Computed values

MoTiN2 (space group P3m1), -3% isotropic strain within the (10-10) plane | WC | N(E) within ~0.4 eV of EF: 0.407 states/eV per atom
MoW2NbTe8 (space group Pmm2) | DFT-PBEsol (remark: doubtful) | N(E) within ~0.4 eV of EF: 0.303 states/eV per atom
MnPtMgO4 (space group Imma), magnetic moments reversed on every other (110) plane | DFT-PBEsol | N(E) within ~0.4 eV of EF: 0.211 states/eV per atom | largest single-site spin moment (m_max): 2.714 Bohr magnetons | energy relative to the FM-initialized state: -444.4 meV per Mn atom
VNb2N3 (space group P-6m2), +2.4% isotropic strain within the (0001) plane | DFT (LDA) | N(E) within ~0.4 eV of EF: 0.254 states/eV per atom
GeBiSbTe4 (space group C2/m), +0.5% isotropic strain within the (010) plane | DFT (LDA) (remark: doubtful: the average over energy may be far from the value at the Fermi level itself, and can even change the other way) | N(E) within ~0.4 eV of EF: 0.436 states/eV per atom
Mo2WN3 (space group P-3m1) | DFT (LDA) | N(E) within ~0.4 eV of EF: 0.454 states/eV per atom
TaMo2ReS8 (space group P2/m) | r²SCAN+rVV10 | N(E) within ~0.4 eV of EF: 0.561 states/eV per atom
Sn3Si3C4Ge2 (space group P3m1), under uniaxial strain of -0.5% in the [1-100] direction | rev-vdW-DF2 | N(E) within ~0.4 eV of EF: 0.150 states/eV per atom | E_strained − E_unstrained: 0.162 meV atom⁻¹ | σ_uniaxial (tensile > 0): -0.685 GPa
PtWSe4 (space group Pmn21), with the lattice vectors of WSnSe4 | LAK | N(E) within ~0.4 eV of EF: 0.506 states/eV per atom
MoWTaP3 (space group P3m1) | DFT-PBEsol | N(E) within ~0.4 eV of EF: 0.414 states/eV per atom
WTiCN (space group Cm) | LDA (VWN) | N(E) within ~0.4 eV of EF: 0.412 states/eV per atom
Co6TiGe6 (space group P6/mmm) | DFT-PBE | N(E) within ~0.4 eV of EF: 0.776 states/eV per atom
Ca3AsTaO7 (space group I4mm) | BLYP (remark: doubtful) | N(E) within ~0.4 eV of EF: 0.052 states/eV per atom
Fe2SnSi (space group P-6m2), on the lattice of Fe2SnGe | DFT-PBEsol | N(E) within ~0.4 eV of EF: 0.815 states/eV per atom | spin polarization near EF: -47.85 % | largest single-site spin moment (m_max): 1.531 Bohr magnetons
Fe2Mn (space group C2/m), under uniaxial strain of -0.75% in the [100] direction | vdW-DF-cx (remark: doubtful) | N(E) within ~0.4 eV of EF: 1.237 states/eV per atom | largest single-site spin moment (m_max): 1.355 Bohr magnetons
Ru2PbSrO6 (space group Imm2) | DFT (LDA) | N(E) within ~0.4 eV of EF: 0.709 states/eV per atom | spin polarization near EF: -12.35 % | largest single-site spin moment (m_max): 0.922 Bohr magnetons